{"formula": "monoclinic Hf2TiInC", "sg": "#10", "case": "Cd substituting for In, substitution level 1/6", "xc": "GGA-PBEsol", "remark": "doubtful: it relaxed to a cell whose proportions differ from the given one's by over 8%", "density of states within about 0.4 eV of the Fermi level [states/eV per atom]": 0.628}
{"formula": "Hf4AuSnN2", "sg": "P-6m2", "case": "neutral Hf-on-Sn antisite, 32-atom cell", "xc": "GGA-PBEsol", "density of states within about 0.4 eV of the Fermi level [states/eV per atom]": 0.428}
{"formula": "cubic Mg2Pt6B", "sg": "#225", "case": "neutral B monovacancy, supercell of 36 atoms", "xc": "AM05", "density of states within about 0.4 eV of the Fermi level [states/eV per atom]": 0.627}
{"formula": "Hf4ZnInN2", "sg": "P-6m2", "case": "neutral N vacancy, 32-atom cell", "xc": "HSE", "density of states within about 0.4 eV of the Fermi level [states/eV per atom]": 0.354}
{"formula": "tetragonal La2Mn3ZnGe4", "sg": "#115", "xc": "r²SCAN", "density of states within about 0.4 eV of the Fermi level [states/eV per atom]": 0.441, "spin polarisation near the Fermi level [%]": -40.71, "largest spin moment on one atom [μB]": 3.900}
{"formula": "L12 Pt3Sn", "sg": "#221", "xc": "r2SCAN+rVV10+SOC", "density of states within about 0.4 eV of the Fermi level [states/eV per atom]": 0.318}
{"formula": "tetragonal WRhPt14", "sg": "#123", "case": "neutral Rh-on-Pt antisite (site 5 of 5), supercell of 32 atoms", "xc": "HSE", "density of states within about 0.4 eV of the Fermi level [states/eV per atom]": 0.886}
{"formula": "trigonal Sr2Ca4La", "sg": "#156", "xc": "HSE", "density of states within about 0.4 eV of the Fermi level [states/eV per atom]": 1.086}